Zr2Pd4Zn3 (C2/m); r2SCAN; shortest Zn–Zn bond length 2.50 Å; nearest-neighbour Pd–Zn distance 2.73 Å; nearest-neighbour Zr–Pd distance 2.78 Å
YAu6Ga (C2/m); r2SCAN; formation energy from the elements -0.39 eV/atom